Calculated properties

monoclinic Hf2 S6 Zr1 [Cm, monoclinic]
functional: mBEEF
volume: 23.1 Å³/atom

tetragonal Cu1 Ru2 Sc3 [P4/mmm, tetragonal]
functional: OFR2
remark: doubtful: it includes the strain energy of another functional's geometry
formation energy: -0.49 eV/atom

tetragonal Ag1 Co1 V4 [P4/mmm, tetragonal]
functional: DFT-PBEsol
formation energy: 0.07 eV/atom

orthorhombic Ir1 Mo2 Ni1 [Pmmm, orthorhombic]
functional: PET-OMAD-S (machine-learned potential)
shear modulus (Hill average): 124.8 GPa
Young's modulus (Hill average): 325.5 GPa
Poisson's ratio (Hill average): 0.305
longitudinal speed of sound in a polycrystal: 5.757 km/s
transverse speed of sound in a polycrystal: 3.051 km/s
elastic Debye temperature: 424.1 K

monoclinic Bi1 K2 S4 Y1 [P2/m, monoclinic], +2.25% uniaxial strain along [100], other dimensions held
functional: DFT-PBEsol
theoretical band gap: 2.13 eV

rhombohedral B1 Ga3 P4 [R3m, rhombohedral]
functional: HISS
theoretical smallest direct gap: 1.956 eV

tetragonal Al1 Ni2 Rh1 [P4/mmm, tetragonal]
functional: HISS
remark: doubtful: it relaxed to a cell whose proportions differ from the given one's by over 8%
lowest optical phonon at the zone centre (negative if imaginary): 153.7 cm⁻¹

CaSnO3 [R-3]
functional: r2SCAN+D3(BJ)
static dielectric constant: 10.0
experiment: CaSnO3 (perovskite, Pnma): static permittivity = 14 (ceramic, 293 K, at 1 MHz)

In2AlN3 [P3m1], at 15 GPa
functional: DFT-r2SCAN
theoretical band gap: 0.89 eV

orthorhombic Co1 Pd3 Si8 [Cmmm, orthorhombic]
functional: DFT-HSE06
formation energy: -0.27 eV/atom

monoclinic F6 In2 Zr1 [C2/m, monoclinic], +1% uniaxial strain along [100]
functional: HISS
theoretical smallest direct gap: 4.085 eV

LuScIn2N4 [I4/mmm], at 8 GPa
functional: DFT-r2SCAN
remark: without LO-TO splitting
highest zone-center phonon: 534 cm-1